Relaxed structures from a DFT study of Se on Ge's site at the perfect screw dislocation in Ge (Fd-3m)

They can include metastable forms and reference structures, such as a clean host or a free molecule. Learned potentials proposed many of the starting structures, and made any amorphous part.

The defect in the dipole's cell (Ge575Se), relaxed in r2SCAN:
576
Lattice="21.2816 -19.7002 2.0054 20.7081 19.7002 -2.014 0 0 16.0607" pbc="T T T"
Ge 30.166 10.255 -1.003
Ge 27.833 9.482 -0.769
Ge 13.87 6.902 -0.656
Ge 13.879 9.359 -0.718
Ge 25.52 6.197 -0.56
Ge 16.193 10.204 -0.578
Ge 23.174 10.288 -0.564
Ge 25.487 13.592 -0.606
Ge 18.555 6.139 -0.486
Ge 20.868 6.984 -0.475
Ge 20.858 9.444 -0.518
Ge 16.19 12.664 -0.549
Ge 23.167 12.749 -0.513
Ge 18.503 13.506 -0.47
Ge 18.588 3.682 -0.338
Ge 18.479 15.964 -0.333
Ge 20.783 16.819 -0.312
Ge 20.719 19.274 -0.059
Ge 16.447 0.381 -0.032
Ge 40.812 0.398 -0.001
Ge 14.19 -0.474 0.051
Ge 5.838 0.472 0.091
Ge 30.07 0.551 0.288
Ge 25.756 -3.657 0.407
Ge 14.113 -2.937 0.371
Ge 5.718 2.92 0.371
Ge 36.065 3.616 0.392
Ge 33.752 2.75 0.522
Ge 28.075 -2.813 0.557
Ge 8.049 3.669 0.624
Ge 11.823 -6.295 0.745
Ge 11.835 -3.875 0.662
Ge 8.051 6.148 0.733
Ge 30.466 -6.971 0.875
Ge 31.346 6.969 0.88
Ge 10.364 9.418 1.012
Ge 31.352 9.429 0.951
Ge 9.469 -6.986 1.084
Ge 10.365 6.952 1.093
Ge 32.78 -6.169 1.232
Ge 28.992 6.278 1.217
Ge 12.701 10.192 1.24
Ge 32.78 -3.69 1.339
Ge 28.985 3.858 1.3
Ge 26.674 10.292 1.289
Ge 26.674 12.76 1.349
Ge 7.065 -2.772 1.437
Ge 12.757 2.796 1.405
Ge 15.054 6.105 1.401
Ge 17.366 9.401 1.446
Ge 24.347 9.474 1.426
Ge 15.016 13.48 1.446
Ge 22.042 6.17 1.54
Ge 17.373 6.942 1.495
Ge 24.356 7.015 1.458
Ge 19.682 10.244 1.489
Ge 19.67 12.702 1.532
Ge 21.983 13.547 1.52
Ge 4.752 -3.64 1.565
Ge 35.113 -2.944 1.585
Ge 26.706 2.923 1.591
Ge 15.074 3.644 1.555
Ge 10.756 -0.569 1.674
Ge 19.761 2.86 1.705
Ge 22.066 3.71 1.681
Ge 21.951 16.003 1.665
Ge 34.984 -0.499 1.867
Ge 26.635 0.459 1.911
Ge 17.542 -0.45 2.036
Ge 24.376 -0.393 1.994
Ge 2.292 0.433 1.985
Ge 12.972 0.371 1.967
Ge 19.842 0.406 1.982
Ge 37.3 0.367 1.981
Ge 6.972 -0.342 2.122
Ge 20.04 -16.847 2.266
Ge 22.345 -15.992 2.289
Ge 22.239 -3.692 2.298
Ge 17.592 -2.907 2.274
Ge 24.544 -2.839 2.344
Ge 37.249 2.816 2.348
Ge 22.327 -13.534 2.424
Ge 19.957 -6.997 2.438
Ge 22.269 -6.149 2.443
Ge 15.287 -3.753 2.379
Ge 4.547 3.736 2.386
Ge 17.646 -12.771 2.469
Ge 24.638 -12.686 2.509
Ge 17.643 -10.311 2.521
Ge 24.643 -10.226 2.534
Ge 19.954 -9.456 2.474
Ge 15.296 -6.21 2.519
Ge 15.327 -13.615 2.565
Ge 26.962 -6.918 2.619
Ge 10.622 -2.896 2.607
Ge 12.978 -9.497 2.73
Ge 26.957 -9.376 2.684
Ge 12.985 -7.047 2.74
Ge 29.313 -3.649 2.696
Ge 32.543 3.636 2.662
Ge 29.3 -6.123 2.818
Ge 9.203 3.007 2.758
Ge 32.535 6.104 2.808
Ge 30.097 0.596 2.931
Ge 9.103 0.597 3.047
Ge 30.172 10.266 3.016
Ge 33.983 -7.055 3.237
Ge 8.297 -6.127 3.161
Ge 30.193 3.005 3.223
Ge 11.553 6.111 3.171
Ge 8.315 -3.654 3.284
Ge 11.554 3.641 3.316
Ge 27.842 7.021 3.289
Ge 13.867 9.397 3.302
Ge 27.842 9.481 3.275
Ge 31.625 -2.895 3.368
Ge 13.875 6.932 3.366
Ge 16.192 10.213 3.436
Ge 23.171 10.279 3.45
Ge 25.483 13.58 3.397
Ge 18.548 6.131 3.527
Ge 25.521 6.204 3.462
Ge 20.863 6.977 3.536
Ge 20.855 9.436 3.494
Ge 16.183 12.67 3.466
Ge 23.166 12.739 3.498
Ge 18.497 13.514 3.547
Ge 36.283 -3.763 3.59
Ge 3.546 -2.839 3.633
Ge 16.266 2.818 3.622
Ge 25.539 3.747 3.592
Ge 38.59 -2.917 3.696
Ge 23.236 2.897 3.71
Ge 18.576 3.671 3.673
Ge 18.472 15.974 3.687
Ge 20.777 16.823 3.708
Ge 38.533 -0.458 3.934
Ge 27.969 -0.34 3.862
Ge 3.382 -0.394 3.983
Ge 21.006 -0.415 4.02
Ge 16.308 0.372 3.989
Ge 23.289 0.444 3.989
Ge 33.968 0.364 4.002
Ge 40.836 0.392 3.986
Ge 20.694 19.277 3.987
Ge 13.99 -0.49 4.1
Ge 5.639 0.459 4.071
Ge 23.526 -16.813 4.267
Ge 18.856 -16.042 4.308
Ge 18.764 -3.723 4.298
Ge 21.07 -2.87 4.272
Ge 31.751 -0.57 4.302
Ge 18.824 -13.583 4.449
Ge 21.139 -12.738 4.437
Ge 18.781 -6.185 4.432
Ge 25.747 -3.633 4.418
Ge 14.11 -2.938 4.384
Ge 5.716 2.92 4.388
Ge 36.058 3.634 4.419
Ge 25.815 -13.508 4.514
Ge 21.163 -10.28 4.464
Ge 16.467 -9.485 4.536
Ge 23.469 -9.405 4.521
Ge 16.469 -7.027 4.518
Ge 23.463 -6.945 4.472
Ge 28.063 -2.772 4.545
Ge 14.155 -12.793 4.621
Ge 25.782 -6.1 4.578
Ge 11.778 -3.687 4.639
Ge 33.744 2.788 4.574
Ge 28.134 -12.687 4.696
Ge 14.15 -10.338 4.692
Ge 28.136 -10.23 4.707
Ge 11.777 -6.166 4.745
Ge 7.993 3.858 4.68
Ge 8.008 6.277 4.763
Ge 30.469 -6.984 4.896
Ge 31.352 6.951 4.886
Ge 30.465 -9.445 4.97
Ge 10.37 9.427 5.03
Ge 31.348 9.415 4.964
Ge 9.463 -6.969 5.108
Ge 10.362 6.967 5.101
Ge 32.824 -6.298 5.232
Ge 29.037 6.15 5.246
Ge 32.835 -3.879 5.314
Ge 12.698 10.21 5.288
Ge 26.658 10.317 5.302
Ge 7.073 -2.812 5.419
Ge 29.039 3.671 5.354
Ge 15.052 6.09 5.413
Ge 24.343 9.473 5.442
Ge 26.657 12.772 5.368
Ge 12.765 2.759 5.452
Ge 17.371 6.936 5.511
Ge 24.347 7.014 5.475
Ge 17.364 9.398 5.459
Ge 19.683 10.242 5.501
Ge 19.675 12.703 5.542
Ge 15.018 13.481 5.471
Ge 21.991 13.55 5.531
Ge 4.757 -3.659 5.567
Ge 35.113 -2.947 5.598
Ge 26.706 2.926 5.606
Ge 15.081 3.623 5.573
Ge 22.033 6.173 5.554
Ge 9.071 0.551 5.689
Ge 19.754 2.861 5.716
Ge 22.059 3.715 5.692
Ge 21.962 16.01 5.676
Ge 35.184 -0.486 5.916
Ge 26.834 0.48 5.891
Ge 17.535 -0.453 6.001
Ge 6.856 -0.387 5.987
Ge 24.515 -0.382 6.001
Ge 19.818 0.406 5.969
Ge 37.44 0.368 6.004
Ge 12.854 0.326 6.13
Ge 2.287 0.43 6.053
Ge 20.043 -16.853 6.274
Ge 22.349 -16.013 6.302
Ge 22.249 -3.672 6.317
Ge 17.582 -2.906 6.278
Ge 22.343 -13.545 6.416
Ge 19.877 -9.409 6.37
Ge 15.28 -3.757 6.397
Ge 24.562 -2.828 6.369
Ge 37.264 2.812 6.357
Ge 4.546 3.732 6.399
Ge 17.641 -12.774 6.477
Ge 24.657 -12.704 6.527
Ge 17.604 -10.317 6.544
Ge 24.653 -10.249 6.52
Ge 19.965 -6.956 6.465
Ge 15.29 -6.214 6.526
Ge 22.288 -6.134 6.452
Ge 15.321 -13.607 6.594
Ge 26.957 -6.944 6.626
Ge 9.204 2.875 6.626
Ge 12.968 -9.497 6.716
Ge 26.972 -9.408 6.696
Ge 12.971 -7.037 6.703
Ge 29.274 -3.656 6.681
Ge 32.504 3.635 6.706
Ge 29.281 -6.127 6.828
Ge 10.625 -3.022 6.771
Ge 32.515 6.107 6.834
Ge 31.72 -0.615 6.944
Ge 30.168 10.254 7.029
Ge 10.726 -0.613 7.061
Ge 8.277 -6.125 7.186
Ge 31.625 -3.025 7.236
Ge 11.532 6.106 7.179
Ge 33.978 -7.033 7.304
Ge 8.277 -3.657 7.33
Ge 11.513 3.633 7.301
Ge 27.832 7.031 7.254
Ge 13.876 9.36 7.311
Ge 27.835 9.482 7.261
Ge 30.196 2.881 7.385
Ge 13.87 6.902 7.374
Ge 25.487 13.592 7.425
Ge 18.555 6.139 7.545
Ge 25.52 6.197 7.47
Ge 20.858 9.443 7.512
Ge 16.192 10.205 7.451
Ge 23.175 10.287 7.466
Ge 16.19 12.665 7.481
Ge 23.168 12.748 7.517
Ge 36.28 -3.762 7.603
Ge 3.567 -2.842 7.639
Ge 16.282 2.828 7.647
Ge 25.534 3.741 7.613
Ge 20.869 6.984 7.555
Ge 18.504 13.507 7.56
Ge 38.584 -2.914 7.722
Ge 23.228 2.896 7.717
Ge 18.587 3.682 7.692
Ge 18.478 15.965 7.697
Ge 20.783 16.82 7.718
Ge 33.853 0.319 7.866
Ge 38.529 -0.46 8.002
Ge 3.521 -0.393 8.007
Ge 20.982 -0.415 8.009
Ge 27.853 -0.381 8.021
Ge 16.447 0.382 7.997
Ge 23.284 0.439 7.956
Ge 40.812 0.398 8.031
Ge 20.718 19.276 7.974
Ge 14.19 -0.472 8.081
Ge 5.838 0.473 8.122
Ge 23.52 -16.81 8.297
Ge 18.869 -16.043 8.32
Ge 18.754 -3.711 8.31
Ge 21.062 -2.869 8.287
Ge 30.069 0.555 8.318
Ge 25.757 -3.65 8.436
Ge 14.113 -2.936 8.4
Ge 5.718 2.92 8.405
Ge 36.063 3.613 8.426
Ge 18.792 -13.58 8.472
Ge 25.825 -13.51 8.546
Ge 21.142 -12.871 8.462
Se 21.134 -10.26 8.5
Ge 23.613 -9.362 8.55
Ge 16.452 -7.022 8.534
Ge 23.456 -6.916 8.498
Ge 18.762 -6.172 8.453
Ge 14.138 -12.78 8.644
Ge 16.449 -9.479 8.565
Ge 25.793 -6.113 8.596
Ge 28.075 -2.807 8.594
Ge 33.751 2.748 8.554
Ge 14.127 -10.312 8.706
Ge 11.835 -3.874 8.693
Ge 8.049 3.669 8.656
Ge 28.134 -12.665 8.764
Ge 28.134 -10.212 8.756
Ge 11.821 -6.294 8.776
Ge 8.053 6.148 8.766
Ge 30.466 -6.97 8.906
Ge 31.346 6.97 8.912
Ge 30.471 -9.436 8.987
Ge 10.366 9.419 9.046
Ge 31.352 9.429 8.985
Ge 9.468 -6.987 9.114
Ge 10.367 6.953 9.124
Ge 28.992 6.278 9.248
Ge 32.781 -6.168 9.263
Ge 28.984 3.859 9.331
Ge 12.701 10.193 9.272
Ge 26.674 10.292 9.32
Ge 32.78 -3.689 9.37
Ge 12.754 2.799 9.439
Ge 15.053 6.106 9.432
Ge 26.674 12.76 9.379
Ge 7.066 -2.773 9.467
Ge 17.373 6.942 9.525
Ge 24.356 7.015 9.489
Ge 17.365 9.401 9.475
Ge 24.348 9.474 9.457
Ge 19.681 10.244 9.519
Ge 15.016 13.481 9.477
Ge 21.984 13.547 9.55
Ge 4.752 -3.639 9.596
Ge 35.113 -2.943 9.616
Ge 26.705 2.924 9.622
Ge 15.073 3.645 9.586
Ge 22.042 6.17 9.571
Ge 19.671 12.702 9.562
Ge 10.755 -0.568 9.704
Ge 19.761 2.86 9.735
Ge 22.067 3.71 9.711
Ge 21.951 16.004 9.695
Ge 34.983 -0.497 9.899
Ge 26.636 0.461 9.939
Ge 24.377 -0.392 10.024
Ge 2.29 0.438 10.015
Ge 12.971 0.371 9.998
Ge 19.842 0.406 10.013
Ge 37.3 0.368 10.013
Ge 17.541 -0.448 10.067
Ge 6.972 -0.342 10.153
Ge 20.036 -16.846 10.302
Ge 22.341 -15.994 10.315
Ge 22.24 -3.684 10.33
Ge 17.591 -2.904 10.306
Ge 15.285 -3.75 10.41
Ge 24.546 -2.837 10.376
Ge 37.249 2.817 10.382
Ge 4.547 3.739 10.417
Ge 22.341 -13.529 10.496
Ge 17.64 -12.785 10.521
Ge 24.656 -12.692 10.541
Ge 17.605 -10.327 10.548
Ge 19.958 -6.959 10.463
Ge 22.281 -6.142 10.492
Ge 15.316 -13.619 10.6
Ge 24.66 -10.234 10.604
Ge 19.885 -9.405 10.634
Ge 15.292 -6.206 10.555
Ge 10.623 -2.895 10.639
Ge 26.975 -9.37 10.72
Ge 26.966 -6.914 10.657
Ge 29.319 -3.648 10.725
Ge 32.539 3.638 10.689
Ge 12.975 -9.497 10.767
Ge 12.981 -7.047 10.771
Ge 9.202 3.007 10.79
Ge 32.535 6.105 10.84
Ge 29.305 -6.12 10.852
Ge 30.097 0.596 10.962
Ge 30.171 10.267 11.049
Ge 9.102 0.597 11.078
Ge 8.298 -6.127 11.193
Ge 11.553 6.111 11.203
Ge 33.985 -7.054 11.268
Ge 8.316 -3.654 11.315
Ge 30.191 3.005 11.255
Ge 27.841 7.021 11.32
Ge 13.868 9.397 11.334
Ge 27.841 9.481 11.307
Ge 31.629 -2.894 11.401
Ge 11.551 3.642 11.351
Ge 13.875 6.932 11.397
Ge 25.483 13.58 11.427
Ge 25.521 6.203 11.494
Ge 20.855 9.436 11.524
Ge 16.193 10.213 11.466
Ge 23.171 10.279 11.48
Ge 16.184 12.67 11.496
Ge 23.165 12.739 11.529
Ge 36.284 -3.761 11.621
Ge 25.539 3.746 11.624
Ge 18.548 6.131 11.558
Ge 20.863 6.977 11.566
Ge 18.497 13.515 11.577
Ge 38.591 -2.915 11.727
Ge 3.546 -2.837 11.662
Ge 16.265 2.82 11.653
Ge 23.236 2.897 11.742
Ge 18.576 3.671 11.704
Ge 18.472 15.974 11.717
Ge 20.777 16.823 11.738
Ge 27.968 -0.342 11.891
Ge 38.535 -0.458 11.965
Ge 3.381 -0.392 12.014
Ge 16.308 0.373 12.021
Ge 23.29 0.443 12.021
Ge 33.968 0.368 12.033
Ge 40.836 0.397 12.019
Ge 20.695 19.276 12.016
Ge 13.989 -0.489 12.131
Ge 21.007 -0.415 12.051
Ge 5.638 0.461 12.102
Ge 23.524 -16.807 12.304
Ge 18.856 -16.04 12.346
Ge 18.765 -3.722 12.328
Ge 21.072 -2.87 12.308
Ge 31.753 -0.569 12.332
Ge 25.749 -3.633 12.45
Ge 14.111 -2.937 12.416
Ge 5.713 2.922 12.421
Ge 18.825 -13.581 12.501
Ge 21.139 -12.734 12.495
Ge 21.165 -10.276 12.545
Ge 16.469 -7.026 12.547
Ge 23.464 -6.943 12.522
Ge 18.781 -6.185 12.481
Ge 36.06 3.638 12.453
Ge 25.818 -13.505 12.56
Ge 16.468 -9.484 12.587
Ge 23.473 -9.403 12.575
Ge 25.784 -6.099 12.616
Ge 28.065 -2.773 12.574
Ge 33.743 2.793 12.602
Ge 14.154 -12.792 12.659
Ge 28.138 -12.686 12.728
Ge 14.151 -10.338 12.723
Ge 28.145 -10.23 12.747
Ge 11.779 -3.686 12.67
Ge 7.991 3.858 12.711
Ge 11.777 -6.165 12.778
Ge 8.008 6.277 12.797
Ge 30.472 -6.986 12.928
Ge 31.351 6.951 12.917
Ge 30.47 -9.445 13.005
Ge 31.348 9.416 12.995
Ge 9.463 -6.968 13.141
Ge 10.363 6.966 13.134
Ge 10.375 9.425 13.063
Ge 32.827 -6.297 13.263
Ge 32.84 -3.877 13.345
Ge 29.037 6.15 13.277
Ge 12.701 10.21 13.32
Ge 26.656 10.317 13.332
Ge 7.074 -2.813 13.449
Ge 29.037 3.671 13.385
Ge 15.052 6.09 13.444
Ge 26.657 12.773 13.398
Ge 12.766 2.759 13.483
Ge 17.371 6.936 13.541
Ge 24.346 7.014 13.506
Ge 17.365 9.398 13.489
Ge 24.342 9.473 13.473
Ge 19.683 10.242 13.532
Ge 15.019 13.481 13.501
Ge 4.757 -3.66 13.597
Ge 35.117 -2.944 13.631
Ge 26.705 2.923 13.639
Ge 15.081 3.623 13.606
Ge 22.033 6.173 13.585
Ge 19.675 12.702 13.573
Ge 21.991 13.55 13.562
Ge 9.072 0.551 13.721
Ge 19.754 2.861 13.747
Ge 22.059 3.715 13.723
Ge 21.962 16.01 13.706
Ge 35.186 -0.483 13.947
Ge 26.835 0.476 13.922
Ge 17.537 -0.455 14.032
Ge 6.856 -0.388 14.017
Ge 24.516 -0.384 14.033
Ge 19.819 0.406 14.001
Ge 37.442 0.371 14.034
Ge 2.287 0.432 14.085
Ge 12.855 0.327 14.163
Ge 20.046 -16.85 14.312
Ge 22.35 -16 14.334
Ge 17.584 -2.91 14.313
Ge 15.281 -3.759 14.429
Ge 22.251 -3.68 14.351
Ge 24.562 -2.831 14.401
Ge 37.273 2.815 14.385
Ge 4.542 3.739 14.429
Ge 22.333 -13.541 14.484
Ge 17.649 -12.758 14.528
Ge 19.96 -9.446 14.533
Ge 19.965 -6.989 14.491
Ge 22.279 -6.139 14.501
Ge 15.331 -13.602 14.627
Ge 24.645 -12.691 14.558
Ge 17.647 -10.299 14.572
Ge 24.644 -10.234 14.593
Ge 15.295 -6.216 14.562
Ge 12.97 -9.498 14.749
Ge 26.967 -9.413 14.726
Ge 12.974 -7.038 14.734
Ge 26.958 -6.948 14.663
Ge 29.278 -3.659 14.707
Ge 9.205 2.876 14.655
Ge 32.502 3.635 14.736
Ge 10.625 -3.022 14.801
Ge 29.281 -6.129 14.857
Ge 32.517 6.108 14.863
Ge 31.721 -0.615 14.974
Ge 10.727 -0.614 15.092
Ge 8.277 -6.124 15.217
Ge 11.532 6.105 15.21
Ge 33.979 -7.034 15.335
Ge 31.629 -3.025 15.266
Ge 11.513 3.633 15.332
Ge 27.831 7.031 15.284
Ge 8.277 -3.657 15.362
Ge 30.194 2.878 15.414
Ge 36.282 -3.763 15.634
Ge 25.533 3.74 15.643
Ge 3.567 -2.843 15.669
Ge 16.284 2.827 15.678
Ge 23.227 2.896 15.748
Ge 38.585 -2.914 15.753
Ge 33.853 0.319 15.897
Ge 38.53 -0.46 16.032
Ge 3.522 -0.395 16.036
Ge 20.982 -0.417 16.039
Ge 23.283 0.439 15.986
Ge 27.853 -0.386 16.056
Ge 23.518 -16.81 16.327
Ge 18.756 -3.721 16.343
Ge 21.062 -2.87 16.317
Ge 18.868 -16.028 16.354
Ge 18.837 -13.571 16.501
Ge 21.149 -12.723 16.491
Ge 21.15 -10.265 16.533
Ge 23.458 -6.957 16.529
Ge 18.777 -6.182 16.484
Ge 25.816 -13.504 16.576
Ge 16.466 -9.489 16.594
Ge 23.464 -9.415 16.577
Ge 16.463 -7.03 16.564
Ge 25.777 -6.119 16.624
Ge 14.14 -12.778 16.674
Ge 14.14 -10.31 16.733
Ge 28.128 -12.665 16.794
Ge 28.134 -10.212 16.787
Ge 30.47 -9.437 17.015
